| compound | space group | functional | result |
|---|---|---|---|
| SrPd<sub>5</sub>Au<sub>7</sub> | Imm2, No. 44 | DFT (r2SCAN) | L* (CIELAB colour) 77; CIELAB a* (+ red, − green) 2; colour coordinate b* 4; chroma (C*<sub>ab</sub>) 4 |
| C<sub>17</sub>H<sub>16</sub>ClN<sub>3</sub>O<sub>2</sub> | P-1, No. 2 | r²SCAN+rVV10 | minimum C–Cl interatomic distance 1.74 Å |
| RhInBi | F-43m, No. 216 | DFT (r2SCAN) | occupied Bi 6s band center relative to the Fermi level -11.22 eV; bismuth 6p occupation number per atom 3.0; occupied Bi 6p band center relative to the Fermi level -3.59 eV |
| Ca<sub>2</sub>PtCu<sub>4</sub>Ge<sub>3</sub> | P-4m2, No. 115 | DFT (r2SCAN) | width of the photon-energy range with hyperbolic dispersion 0.00 eV; mean ε2 over 800–2500 nm (interband only, no Drude term) 40 |